Calculated properties

Crystal	System	Method	Remark	O K-edge XANES onset energy at σ = 0.25 Mb [eV]	Spectral centroid E_c of the oxygen K-edge absorption in the range 528 to 548 eV [eV]	X-ray absorption peak energy E_p (O K edge, 1st of 3 peaks) [eV]	Energy of the 2nd of 3 maxima in the oxygen K-edge X-ray absorption spectrum [eV]	Photon energy at the 3rd of 3 O K-edge absorption maxima [eV]
amorphous-phase InGaZnO4	O atom (neighbours Ga at 1.85 Å (which has 5 O), In at 2.08 Å (4 O), In at 2.10 Å (6 O); 3.79 Å from the defect) at an O vacancy (charge 0; the missing O was bonded to 3 In and 1 Ga; nearest metals In at 1.9 Å, In at 2.0 Å, In at 2.5 Å, Ga at 2.5 Å and Ga at 2.9 Å), broadened by 1 eV, energy scale aligned to the experimental peak of ZnO	r2SCAN with half a core hole	such values missed their lab check; a learned potential made the glass	532.22	538.99	534.5	539.8	542.4